Computed values

ZnLaSi (110) surface [I41md], 4.5 Å thick film by PBEsol => density of states within about 0.2 eV of the Fermi level 0.705 states/eV per atom
Al4Cu (11-20) surface [R-3m], 11.2 Å thick film by HSE06 => density of states within about 0.2 eV of the Fermi level 0.333 states/eV per atom
InAuSc (10-10) surface [P63/mmc], 16.5 Å thick film by r2SCAN+D3(BJ)-ATM => density of states within about 0.2 eV of the Fermi level 0.575 states/eV per atom
In5NiRh4 (101) surface [P4/mmm], 9.2 Å thick film by r²SCAN => density of states within about 0.2 eV of the Fermi level 0.600 states/eV per atom
ZnInGa [C2/m], (001) surface, 6.0 Å film by HSE06 (remark: doubtful) => density of states within about 0.2 eV of the Fermi level 0.332 states/eV per atom
Fe5Co [P-3m1], (11-20) surface, 5.9 Å film by HSE12s => density of states within about 0.2 eV of the Fermi level 0.203 states/eV per atom, spin polarisation near the Fermi level 7.73 %, largest spin moment on one atom 3.306 μB
CuAg3 [P4/nmm] by r2SCAN+SOC => density of states within about 0.2 eV of the Fermi level 0.273 states/eV per atom
Ga2Rh4La3 (010) surface [C2/m], 6.3 Å thick film by PBEsol => density of states within about 0.2 eV of the Fermi level 0.531 states/eV per atom
Fe3Sc2Si (10-10) surface [P63/mmc], 8.5 Å thick film by r²SCAN => density of states within about 0.2 eV of the Fermi level 0.682 states/eV per atom, spin polarisation near the Fermi level -27.08 %, largest spin moment on one atom 2.860 μB
Pt2HfScSr (100) surface [I-4m2], 4.5 Å thick film by mBEEF => density of states within about 0.2 eV of the Fermi level 1.012 states/eV per atom
Sc2SbSe (001) surface [Pnma], 13.4 Å thick film by PBEsol => density of states within about 0.2 eV of the Fermi level 0.797 states/eV per atom
Ga3PdIr2 [P4/mmm] by r2SCAN+SOC => density of states within about 0.2 eV of the Fermi level 0.225 states/eV per atom
V3Ir [Fm-3m], (110) surface, 6.3 Å film by r²SCAN => density of states within about 0.2 eV of the Fermi level 1.154 states/eV per atom
InPt2Ba (10-10) surface [P63/mmc], 12.0 Å thick film by rMS-RPBEl => density of states within about 0.2 eV of the Fermi level 0.552 states/eV per atom
Al3Pd (100) surface [Pnma], 13.4 Å thick film by HSE06 (remark: doubtful) => density of states within about 0.2 eV of the Fermi level 0.285 states/eV per atom
SnPtSc2, slab cut parallel to the (110) plane, ca. 9 Å thick, in the ordered crystal's own setting, outermost Sc sites occupied by Y by MS-B86bl => density of states within about 0.2 eV of the Fermi level 0.322 states/eV per atom
AlPdPtMg (110) surface [F-43m], 4.4 Å thick film by optB88-vdW => density of states within about 0.2 eV of the Fermi level 0.432 states/eV per atom
Cr3B2 [P4/mbm], (101) surface, 6.3 Å film by PBEsol (remark: doubtful) => density of states within about 0.2 eV of the Fermi level 0.782 states/eV per atom, spin polarisation near the Fermi level -4.10 %, largest spin moment on one atom 1.463 μB
Mo3Ta5 [P4/mmm] by BEEF-vdW => density of states within about 0.2 eV of the Fermi level 0.920 states/eV per atom
AlWTi2 (110) surface [P4/mmm], 9.1 Å thick film by LDA => density of states within about 0.2 eV of the Fermi level 1.018 states/eV per atom
PdGeBi [C2/m], (100) surface, 8.8 Å film by optPBE-vdW => density of states within about 0.2 eV of the Fermi level 0.392 states/eV per atom
CrV4Ti [C2/m] by r2SCAN+rVV10 => density of states within about 0.2 eV of the Fermi level 1.477 states/eV per atom
Fe4Mn3 (001) surface [I4/mmm], 9.8 Å thick film by r2SCAN+rVV10 => density of states within about 0.2 eV of the Fermi level 0.753 states/eV per atom, spin polarisation near the Fermi level -25.67 %, largest spin moment on one atom 3.883 μB
SrAgIn2Sn [I4mm], (100) surface, 9.2 Å film by HSE06 (remark: doubtful) => density of states within about 0.2 eV of the Fermi level 0.413 states/eV per atom
Zn4VTi (110) surface [P4/mmm], 9.6 Å thick film by r²SCAN (remark: doubtful: the cell isn't fully relaxed) => density of states within about 0.2 eV of the Fermi level 0.435 states/eV per atom, spin polarisation near the Fermi level 9.78 %, largest spin moment on one atom 2.317 μB
Zn5Ag4Pd (110) surface [P4/mmm], 8.8 Å thick film by r²SCAN => density of states within about 0.2 eV of the Fermi level 0.319 states/eV per atom
BiMnO4 (010) surface [Cmmm], 10.1 Å thick film by r2SCAN+rVV10 => density of states within about 0.2 eV of the Fermi level 0.171 states/eV per atom, spin polarisation near the Fermi level 85.47 %, largest spin moment on one atom 2.998 μB
Cu8Pt2Rh (001) surface [C2/m], 11.1 Å thick film by vdW-DF-C09 => density of states within about 0.2 eV of the Fermi level 0.492 states/eV per atom
BaPdIn [C2/m], (010) surface, 9.5 Å film by MS1 => density of states within about 0.2 eV of the Fermi level 0.674 states/eV per atom
AuZr4As (101) surface [P4/mcc], 8.4 Å thick film by r²SCAN => density of states within about 0.2 eV of the Fermi level 0.936 states/eV per atom
NiRu (11-20) surface [P3m1], 7.9 Å thick film by PBEsol => density of states within about 0.2 eV of the Fermi level 1.690 states/eV per atom
AlCu2Pt [I-4m2] by r²SCAN => density of states within about 0.2 eV of the Fermi level 0.321 states/eV per atom, mean Fermi velocity 8.325 10⁵ m/s